DFT results

Crystal; Space group; Method; Result
monoclinic RhRuSi2; P2_1; r²SCAN; "calculated density 8.31 g/cm3; energy relative to competing phases 60 meV per atom; E_coh 5.96 eV atom⁻¹; density of states at the Fermi energy 0.57 per eV per atom"
orthorhombic NaCdO2H; Cmcm; r²SCAN+rVV10, averaged at 300 K; average hole effective mass 0.76 m0